| formula | space group | system | functional | result | experiment |
|---|---|---|---|---|---|
| Rh2O3(II)-type diindium trioxide | - | ε = -3.6% along [001], all other strain components zero | GGA-PBEsol | ⟨d<sub>NN</sub>⟩ 2.114 angstrom; min. In–1NN distance 2.104 angstrom; longest In–neighbour distance in the first coordination sphere 2.296 angstrom | - |
| K2SnBr6 | P21/c | -1% biaxial strain in the (001) plane | r2SCAN+rVV10 | calculated VBM–CBM gap 2.18 eV | - |
| fluorite-type plumbous fluoride | - | +2.4% (001) biaxial strain, out-of-plane dimension fixed | GW (G0W0 from PBE) | calculated VBM–CBM gap 6.08 eV | unstrained PbF2 (CaF2 type, Fm-3m): band gap = 5.0 eV (approximate) |
| tetragonal AlLaSe<sub>3</sub> | I-4m2 | - | HSE | calculated minimum direct energy gap 0.665 eV | - |
| tetragonal Fe<sub>2</sub>Li<sub>2</sub>PAs | P4mm | - | SevenNet-0 (machine-learned potential) | lowest ω<sub>opt</sub>(Γ) (< 0 if imaginary) 148.9 1/cm | - |
| orthorhombic HgMg<sub>3</sub>STe<sub>3</sub> | Pmm2 | ε = +1% along [100], all other strain components zero | LAK | harmonic average of the effective mass of holes over crystal directions 0.519 m0 | - |
| TaSe<sub>2</sub> (tantalum(IV) selenide) | - | two-dimensional crystal | GGA-PBEsol | electronic DOS in a window of about ±0.2 eV centered on the Fermi energy 0.605 states/eV per atom; average in-plane Young's modulus of the sheet 80.74 N/m | - |
| monoclinic SnCdPbTe<sub>3</sub> | Cm | - | PET-OMat-S (machine-learned potential) | lowest ω<sub>opt</sub>(Γ) (< 0 if imaginary) 23.45 1/cm | - |